{"formula": "NbW3RuC5", "sg": "P3m1", "xc": "HISS", "density of states within about 0.2 eV of the Fermi energy [states/eV per atom]": 0.181}
{"formula": "Ba₂SeH₂", "sg": "I4/mmm", "case": "-1% biaxial strain parallel to (100)", "xc": "HISS", "lowest optical phonon frequency at Γ (imaginary shown as negative) [cm-1]": 75.27}
{"formula": "Zr₂CO", "sg": "P4/mmm", "xc": "MS2", "density of states within about 0.4 eV of the Fermi energy [states/eV per atom]": 0.348}
{"formula": "Hf₂CoN", "sg": "Cmcm", "case": "uniaxially strained by -2.4% along [010]", "xc": "rVV10", "density of states within about 0.2 eV of the Fermi energy [states/eV per atom]": 0.697}
{"formula": "Cs₄TlBr₅", "sg": "I4", "xc": "DFT-LDA", "remark": "doubtful: it includes the strain energy of another functional's geometry", "heat of formation [eV per atom]": -1.8}
{"formula": "MgYScHfO₆", "sg": "R3", "case": "-1.2% biaxial strain parallel to (0001)", "xc": "DFT-LDA", "volume per atom [Å³ per atom]": 12}
{"formula": "WPt₃", "sg": "I4/mmm", "xc": "rMS-RPBEl", "density of states within about 0.2 eV of the Fermi energy [states/eV per atom]": 0.680, "average Fermi velocity [10⁵ m/s]": 4.278}
{"formula": "HgSnF6", "sg": "R-3", "xc": "vdW-DF2", "volume per atom [Å³ per atom]": 16}
{"formula": "Sc₂NiAg", "sg": "P4/mmm", "xc": "DFT (PBEsol)", "lowest optical phonon frequency at Γ (imaginary shown as negative) [cm-1]": 105.8}
{"formula": "Co₂AgAl", "sg": "P3m1", "case": "uniaxially strained by +1% along [11̄00]", "xc": "EAM (force field)", "lowest optical phonon frequency at Γ (imaginary shown as negative) [cm-1]": 71.11}
{"formula": "CaCuBiTe3", "sg": "P21/m", "xc": "SCAN0", "calculated Eg [eV]": 2.2}
{"formula": "Ca2Rh3Co2B4", "sg": "Fmmm", "xc": "DFT (r2SCAN)", "heat of formation [eV per atom]": -0.5}
{"formula": "Au₃Ag", "sg": "Pmm2", "case": "at 4.5 gigapascals", "xc": "DFT (PBEsol)", "density of states within about 0.2 eV of the Fermi energy [states/eV per atom]": 0.329, "average Fermi velocity [10⁵ m/s]": 10.01}
{"formula": "Li7TaO6", "sg": "R3", "case": "-2.4% uniaxial strain along [0001]", "xc": "r2SCAN50+SOC", "calculated Eg [eV]": 9.4}
{"formula": "CdInGaSe₂Te₂", "sg": "C2", "xc": "OFR2", "heat of formation [eV per atom]": -0.5}
{"formula": "ordered HfPTe₀.₅Se₀.₅", "sg": "Imm2", "xc": "DFT (PBEsol)", "remark": "without LO-TO splitting", "highest Γ-point phonon frequency [cm-1]": 335}
{"formula": "Nb₁₀FeRe", "sg": "I4/mmm", "xc": "MACE-MPA-0 (machine-learned potential)", "heat of formation [eV per atom]": -0.1}
{"formula": "ordered LaIn₀.₅Al₀.₅", "sg": "P4/mmm", "xc": "DFT (PBEsol)", "volume per atom [Å³ per atom]": 28}
{"formula": "SrCaYAgSe4", "sg": "P2/m", "case": "-0.8% biaxial strain in the (001) plane", "xc": "PBE0", "calculated Eg [eV]": 2.5}
{"formula": "TiRuW₂N₄", "sg": "Pmm2", "xc": "optPBE-vdW", "density of states within about 0.2 eV of the Fermi energy [states/eV per atom]": 0.458}
{"formula": "TaInS₂", "sg": "P6̄m2", "xc": "PET-OMAD-S (machine-learned potential)", "volume per atom [Å³ per atom]": 20}
{"formula": "RbMgAuTe₂", "sg": "Cmme", "xc": "PET-OMAD-S (machine-learned potential)", "volume per atom [Å³ per atom]": 33}
{"formula": "YLu₃O₈", "sg": "Cm", "xc": "DFT (PBEsol)", "lowest optical phonon frequency at Γ (imaginary shown as negative) [cm-1]": 97.24}
{"formula": "Ba2MgAlBO6", "sg": "R3m", "xc": "DFT (r2SCAN)", "mh* (harmonic average over directions) [m_0]": 1.340, "maximum phonon frequency at Γ (simulation cell) [cm-1]": 1159}